First-principles data

WC run on irarsite (IrAsS) (P213) finished: theoretical bandgap = 1.56 eV
LDA run on STeTi (P-3m1, no. 164), (0001) in-plane biaxial strain of -4.5% (remark: without LO-TO splitting) finished: ω_max(Γ) = 411 1/cm
r²SCAN+rVV10 run on NbS2 (P6_3/mmc, no. 194), in the unit cell of NbSe2 finished: electronic density of states near the Fermi level (within about 0.4 eV) = 0.642 states/eV per atom
PET-OMAD-S (machine-learned potential) run on CaCu2S4Si (I-42m, no. 121) finished: softest optical mode frequency at q = 0 (negative if unstable) = 64.69 1/cm
PBEsol run on Lu2SSe3Tl2 (P3m1, no. 156) finished: directionally averaged hole effective mass (harmonic mean) = 0.251 mₑ, Voigt–Reuss–Hill shear modulus = 26.81 GPa, Young's modulus (Voigt–Reuss–Hill average) = 67.72 GPa, elastic stiffness coefficient c11 = 80.19 GPa, elastic stiffness coefficient c12 = 27.70 GPa
PBEsol run on AlCr2Fe (Pmmm, no. 47), (001) in-plane biaxial strain of -2.4% finished: distance from aluminum to the furthest atom in its first coordination sphere = 2.825 Å, out-of-plane strain normal to (001) = 1.365 %
r2SCAN run on Al2Ba2Ga2S5Se3 (P1, no. 1) finished: total (electronic + ionic) dielectric constant = 8.4
PBEsol run on CaN2Sn (I-42d, no. 122) finished: ΔEf = -0.54 eV per atom
HSE06 run on SnGe2C (R3m), -1% biaxial strain in the (0001) plane finished: theoretical bandgap = 0.00 eV
PBEsol run on GaNb5 (Cmmm, no. 65) finished: electronic density of states near the Fermi level (within about 0.2 eV) = 0.851 states/eV per atom
HSE06 run on Ba2NiO6Se (Fm-3m, no. 225) (remark: not the ground state) finished: incompressibility = 136 GPa
r2SCAN run on Al5NP3Sb (Cm, no. 8) finished: electronic density of states near the Fermi level (within about 0.4 eV) = 0.062 states/eV per atom, maximum zone-centre vibrational frequency of the computational cell = 662.2 1/cm
r2SCAN run on InLiO2 (P3m1, no. 156) finished: average electron effective mass = 0.35 mₑ
r2SCAN run on BiCuGe (P3m1, no. 156) finished: average volume per atom = 22.1 Å³ per atom
WC run on BeMgO4Zn2 (I-42m, no. 121) finished: theoretical bandgap = 2.11 eV
r2SCAN run on AlCaH6Na (F-43m, no. 216) finished: average electron effective mass = 0.55 mₑ